Computed values

Formula & Case & Method & Remark & VBO vs. wurtzite phase, anion-site alignment [eV] & LUMO level relative to the wurtzite phase's LUMO, aligned at the anions [eV] \\
\hline
layered hexagonal AlN co-doped with 4.17 cat% Mg and 4.17 cat% Hf, held flat & σ = 0, single SQS configuration, Al$_{44}$Mg$_2$Hf$_2$N$_{48}$ & HSE06 on r²SCAN+rVV10 geometries & not checked against measurements & 1.05 & 0.19 \\